TiAl3N4 [I4/mmm], neutral Al-on-Ti antisite, 40-atom cell by HSE06 → density of states within about 0.4 eV of the Fermi level 0.164 states/eV per atom
Ba2Pd6SiAs [R-3m], neutral Ba vacancy, 30-atom cell by SCAN+rVV10 → density of states within about 0.4 eV of the Fermi level 0.329 states/eV per atom
Ti3CuGa3 [#12], neutral Ti vacancy (V_{Ti}) (next to 3 Cu, 6 Ga and 4 Ti), calculated in a cell of 42 atoms by PBEsol → density of states within about 0.4 eV of the Fermi level 0.753 states/eV per atom
TiOBr [#59], Se on the Br site (Se_{Br}), 1 of 8 replaced by r2SCAN+D3(BJ) (remark: doubtful: the cells may differ in a second way, such as a distortion that only some of them made, so their differences needn't come from the stated change) → density of states within about 0.4 eV of the Fermi level 0.603 states/eV per atom
Sr2MgIn3Al4 [#115] by HSE06 → density of states within about 0.4 eV of the Fermi level 0.224 states/eV per atom
BaPdGa [P63/mmc], Sr substituting for Ba, 12.5% Sr by r2SCAN → density of states within about 0.4 eV of the Fermi level 0.759 states/eV per atom
Ti3AlO [#63], neutral Ti vacancy (V_{Ti}) (15-fold site), calculated in a cell of 30 atoms by PBEsol → density of states within about 0.4 eV of the Fermi level 0.634 states/eV per atom
Hf2TiNi4Ge4 [#71], neutral Ni antisite on the Ge site (Ni_{Ge}) (9-fold site), calculated in a cell of 33 atoms by LDA → density of states within about 0.4 eV of the Fermi level 0.560 states/eV per atom
MgPt3 [#139] by r2SCAN → density of states within about 0.4 eV of the Fermi level 0.662 states/eV per atom
SrRh2As2 [P21/c], (110) surface, 7.8 Å film by rev-vdW-DF2 → density of states within about 0.4 eV of the Fermi level 0.408 states/eV per atom
2H-TaSe2, Pb on the Ta site (Pb_{Ta}), doped with 12.5% lead by r2SCAN+rVV10 (remark: doubtful: the cells may differ in a second way, such as a distortion that only some of them made, so their differences needn't come from the stated change) → density of states within about 0.4 eV of the Fermi level 0.569 states/eV per atom
WPt12Al3 [#123], Pb on the Al site (Pb_{Al}) (site 1 of 2), 1 of 6 replaced by PBEsol → density of states within about 0.4 eV of the Fermi level 0.497 states/eV per atom
NbPdCu4 [#216] by HSE06 → density of states within about 0.4 eV of the Fermi level 0.401 states/eV per atom
ZrW2MoN2 [#99], B on the N site (B_{N}) (next to 1 Mo and 5 W), doped with 12.5% boron by HSE06 → density of states within about 0.4 eV of the Fermi level 0.457 states/eV per atom
skutterudite RhP3, neutral Ar in an interstitial position (Ar_{i}), calculated in a cell of 32 atoms by TASK → density of states within about 0.4 eV of the Fermi level 0.105 states/eV per atom
HfZr5N6 [P-6m2], neutral N vacancy (site 1 of 3), 48-atom cell by HSE06 → density of states within about 0.4 eV of the Fermi level 0.226 states/eV per atom